Calculated properties

Crystal & Case & Method & Remark & Net Rh growth per cycle (100 °C) [atoms/nm²] \\
\hline
thermal ALD of Rh on Rh(111) from RhH(CO)4, then HCOOH & doses: 10 Pa for 2 s then 100 Pa for 10 s, with 5 s purges & a mean-field microkinetic model on optB88-vdW//rev-vdW-DF2 (worse than guessing on published processes) & this model missed its lab check; the model has no sink for the precursor's carbon, so any that stays limits growth; unlimited, CVD-like growth from an endless supply of gas & 24 \\